Calculated properties

Crystal & System & Theory & Remark & on-site magnetic moment of Co in the +6 charge state, integrated over the PAW sphere [μB] & on-site magnetic moment of Co in the +4 charge state, integrated over the PAW sphere [μB] & on-site magnetic moment of Co in the -1 charge state, integrated over the PAW sphere [μB] & on-site magnetic moment of Co in the -2 charge state, integrated over the PAW sphere [μB] & on-site magnetic moment of Co in the -4 charge state, integrated over the PAW sphere [μB] \\
\hline
tetragonal HfO$_2$ & $\mathrm{Co_{Hf}}$ defect & DFT-r2SCAN & this charge state isn't settled & 1.27 & 0.80 & 3.06 & 2.68 & 1.46 \\